crystal & space group & method & remark & bulk modulus B [GPa] & expt. \\
\hline
monoclinic Bi2 Cl1 In1 Te4 & C2/m & r2SCAN meta-GGA & - & 24 & - \\
orthorhombic potassium tantalum oxide (KTaO₃) & Cmmm & DFT (PBEsol) & - & 142 & KTaO3 (cubic perovskite, Pm-3m): bulk modulus 235 GPa (adiabatic) \\
cubic intermetallic TaMo₇ & Im3̄m & MACE-MPA-0 (machine-learned potential) & - & 304 & - \\
rhombohedral Al2 In3 P2 Sb3 & R3m & SevenNet-0 (machine-learned potential) & - & 46 & - \\
hexagonal scandium gold zinc silicide (Sc₂AuZnSi₂) & P6̄m2 & SevenNet-0 (machine-learned potential) & - & 89 & - \\
tetragonal gold indium bismuth antimonide (Au₂In₂BiSb) & P4̄m2 & DFT (PBEsol) & - & 76 & - \\
tetragonal intermetallic Nb₄CuGa & I422 & HSE06 hybrid DFT & - & 186 & - \\
rhombohedral copper tin chloride (Cu₂SnCl₆) & R3 & PET-OMAD-S+D3(BJ) (machine-learned potential) & - & 23 & - \\
Ca2Cu2SiGe & P-6m2 & PET-OMAD-S (machine-learned potential) & - & 61 & - \\
orthorhombic intermetallic TiNbPtAl₃ & Amm2 & HSE06 hybrid DFT & - & 157 & - \\
orthorhombic intermetallic AuPt & Pmmn & DFT (PBEsol) & - & 226 & - \\
tetragonal intermetallic Y₄RuCu₃ & P4/mmm & PET-OMat-S (machine-learned potential) & - & 78 & - \\
orthorhombic calcium strontium oxide (Ca₃SrO₄) & Cmmm & DFT (PBEsol) & - & 109 & - \\
rhombohedral intermetallic Mg₂Sc₂Pt₃ & R3̄m & PET-MAD-S 1.6 (machine-learned potential) & - & 98 & - \\
BaSrCaAs2 & Cmc21 & PET-OMAD-S (machine-learned potential) & - & 31 & - \\
Sn2TiSe4Te2 & C2/m & rVV10 & doubtful: it relaxed to a cell whose proportions differ from the given one's by over 8% & 25 & - \\